First-principles data

formula	symmetry	system	functional	density of states within about 0.4 eV of the Fermi level [states/eV per atom]
SnTe3	P4/mmm	-	PBEsol	0.474
TaPdCu4	F-43m	neutral Cu vacancy, 24-atom cell	r2SCAN	0.424